Computed values

| formula | symmetry | case | theory | remark | transverse speed of sound in a polycrystal [km/s] | elastic Debye temperature [K] | experiment |
|---|---|---|---|---|---|---|---|
| wurtzite boron phosphide | - | - | DFT-r2SCAN | - | 7.657 | 1100 | BP (sphalerite, F-43m): Debye temperature = 980 K (approximate, low-temperature form) |
| MgMnSe2 | P-4m2 | - | DFT-PBE | - | 1.979 | 224.4 | - |
| 4H-germanium | - | - | GFN1-xTB (tight binding) | - | 2.539 | 291.4 | Ge (Fd-3m): transverse speed of sound = 3.26 km/s; Ge (diamond, Fd-3m): Debye temperature = 378 K |
| Ga2Al3P4As | R3m | - | DFT-PBEsol | - | 3.736 | 449.7 | - |
| WO3 | P4/nmm | - | BLYP | - | 3.514 | 474.9 | WO3 (phase not stated): Debye temperature = 380 K (1 to 55 K, calorimetric, heat capacity) |
| yttrium tantalate (YTaO$_{4}$) | Cmmm | - | DFT-PBE | - | 3.391 | 473.3 | - |
| CsGeBrI2 | Cm | - | DFT-PBE | - | 0.992 | 92.30 | - |
| wurtzite aluminum phosphide | - | - | SevenNet-l3i5 (machine-learned potential) | - | 4.204 | 507.5 | AlP (F-43m): Debye temperature = 687 K (300 K) |
| GeSSe | I2$_{1}$2$_{1}$2$_{1}$ | - | DFT (LDA) | doubtful: it relaxed to a cell whose proportions differ from the given one's by over 8% | 1.947 | 224.2 | - |
| Zr$_{2}$CaSrO$_{6}$ | Cmmm | - | DFT-PBE | - | 4.280 | 589.0 | - |
| Al$_{3}$P$_{2}$As | P3m1 | - | PBEsol+D3(BJ) | - | 3.867 | 466.8 | - |
| ScAlO3 | R-3 | R3 order with 36% unlike pairs | rigid-ion Morse (force field) | - | 4.503 | 695.4 | ScAlO3 (Pnma): transverse speed of sound = 4.86 km/s (polycrystal, bulk density 4.15 g/cm3) |
| Al$_{3}$PAs$_{2}$ | I-4m2 | - | DFT (LDA) | - | 3.580 | 425.5 | - |
| wurtzite gallium arsenide | - | - | GFN1-xTB (tight binding) | - | 2.459 | 282.3 | GaAs (F-43m): transverse speed of sound = 3.35 km/s (300 K); GaAs (zincblende, F-43m): Debye temperature = 345 K (0 K, from elastic constants) |
| Na$_{2}$GeO$_{2}$ | P2$_{1}$2$_{1}$2$_{1}$ | - | DFT-PBEsol | - | 2.868 | 385.3 | - |
| TiSi | Cmmm | - | DFT-PBEsol | - | 3.663 | 505.3 | - |